Calculations on HfCl3Br in Pmn2_1, orthorhombic with r2SCAN+D3(BJ) yield a lowest optical-branch frequency at the BZ center (negative for an imaginary mode) of 30.69 cm⁻¹.
With r²SCAN, we obtain for Cd2Zn3S3Te2 in R3m a lowest optical-branch frequency at the BZ center (negative for an imaginary mode) of 26.00 cm⁻¹.
Calculations on ε-elemental iron (+1.5% biaxial strain in the (11-20) plane) with r²SCAN yield a lowest optical-branch frequency at the BZ center (negative for an imaginary mode) of 234.7 cm⁻¹.
Calculations on strontium dioxide in Cmcm, orthorhombic (+1% biaxial strain in the (001) plane) with r2SCAN+D3(BJ) yield a lowest optical-branch frequency at the BZ center (negative for an imaginary mode) of 88.28 cm⁻¹, a relative permittivity ε_r (electronic contribution, averaged over directions) of 2.658 and a long-wavelength refractive index n_∞ averaged over polarisation directions of 1.630.
Calculations on InAl2NAs2 in Imm2 (-2.25% biaxial strain in the (100) plane, other dimensions held) with GGA-PBEsol yield a lowest optical-branch frequency at the BZ center (negative for an imaginary mode) of 87.00 cm⁻¹.
Calculations on Hf3ZrCN3 in Pm-3m, cubic (+1.6% biaxial strain in the (110) plane) with PET-OMat-S (machine-learned potential) yield a lowest optical-branch frequency at the BZ center (negative for an imaginary mode) of 138.1 cm⁻¹.
Calculations on Cd3Hg2S4Te in Imm2, orthorhombic with Stillinger-Weber (force field) yield a lowest optical-branch frequency at the BZ center (negative for an imaginary mode) of 44.26 cm⁻¹.
With r²SCAN, we obtain for Pb2Zn2Se3Te in C2, monoclinic a lowest optical-branch frequency at the BZ center (negative for an imaginary mode) of 26.91 cm⁻¹, a relative permittivity ε_r (electronic contribution, averaged over directions) of 8.134 and a long-wavelength refractive index n_∞ averaged over polarisation directions of 2.852.
With HSE, we obtain for CuIn2 in I4/mcm, tetragonal (on the lattice of AuIn2) a lowest optical-branch frequency at the BZ center (negative for an imaginary mode) of 46.54 cm⁻¹.
With GGA-PBEsol, we obtain for CsBC in P-6m2 a lowest optical-branch frequency at the BZ center (negative for an imaginary mode) of 123.5 cm⁻¹.
Calculations on Pd2CuSn in I4/mmm, tetragonal (-4.5% biaxial strain in the (010) plane, other dimensions held) with r²SCAN yield a lowest optical-branch frequency at the BZ center (negative for an imaginary mode) of 128.2 cm⁻¹.
Calculations on LuAlCl6 in C2, monoclinic with rVV10 yield a lowest optical-branch frequency at the BZ center (negative for an imaginary mode) of 52.41 cm⁻¹.
Calculations on KNaZn2As2 in P-3m1 with PET-OMAD-S+D3(BJ) (machine-learned potential) yield a lowest optical-branch frequency at the BZ center (negative for an imaginary mode) of 59.69 cm⁻¹, an average lattice thermal conductivity at 300 K of 2.279 W/mK, a basal-plane (⊥ c) lattice thermal conductivity at T = 300 K of 3.019 W/mK, a c-axis lattice thermal conductivity at 300 K of 0.797 W/mK and a Tr(κ_L)/3 at 300 K with zero isotopic mass variance of 2.293 W/mK.
Calculations on delafossite YCuO2 in R-3m, rhombohedral (-2% biaxial strain in the (11-20) plane) with GGA-PBEsol yield a lowest optical-branch frequency at the BZ center (negative for an imaginary mode) of 119.9 cm⁻¹, a relative permittivity ε_r (electronic contribution, averaged over directions) of 5.132 and a long-wavelength refractive index n_∞ averaged over polarisation directions of 2.265.
Calculations on In3Al2GaSb6 in P31m (+1.5% biaxial strain in the (0001) plane, other dimensions held) with SevenNet-0 (machine-learned potential) yield a lowest optical-branch frequency at the BZ center (negative for an imaginary mode) of 44.37 cm⁻¹.
With PET-MAD-S 1.6+D3(BJ) (machine-learned potential), we obtain for K3Sc2AlSb3H3 in R3, rhombohedral a lowest optical-branch frequency at the BZ center (negative for an imaginary mode) of 48.65 cm⁻¹.